formula; case; method; remark; bond length O-Si [Å]; bond length O-Hf (to the adsorbate) [Å]
hydroxylated α-cristobalite SiO2(101) (single silanols, 4.9 OH/nm²); "surface O atom (bonded to Si, and to Hf of the adsorbate; 0.4 Å below the adsorbate-free surface's top heavy atom) beside the adsorbed product of the step Hf-O-H* + Zr(NMe2)4 → Hf-O-Zr(NMe2)3* + HNMe2 (earlier: HfCl4 binds at O-H and loses Cl as HCl, then H2O replaces the grafted group's Cl with OH, releasing HCl (three times)), coverage 0.61 per nm²"; r2SCAN+rVV10; the product may have lower forms; 1.61; 1.96